Calculated properties

r²SCAN shifted to the HSE06 gap run on CdAg2SiSeS3 (Cm, no. 8) finished: theoretical offset of the absorption onset above the band gap = 0.25 eV, direct optical absorption onset E_onset at 10 μm⁻¹ = 3.46 eV, linear absorption coefficient (direct transitions, 589 nm) = 0.97 per μm, ideal solar cell efficiency η (thickness L = 0.5 μm, direct absorption) = 17.2 %
r2SCAN run on Rh3MgSr3 (Cmcm, no. 63) finished: ratio of absorption cross-section to particle volume for a small sphere suspended in water at wavelengths of 400 to 700 nm = 19 μm²/μm³, ratio of absorption cross-section to particle volume for a small sphere suspended in water at wavelengths of 700 to 1350 nm = 5.8 μm²/μm³
r²SCAN+rVV10 run on La3P2Te (Immm) finished: reflectivity for light of wavelength 450 nm = 30 %, reflectivity for light of wavelength 550 nm = 31 %, reflectivity for light of wavelength 633 nm = 29 %, reflectivity for light of wavelength 650 nm = 28 %
r²SCAN+rVV10 run on CsRb2Cl3 (Immm) finished: heat of formation = -2.28 eV atom⁻¹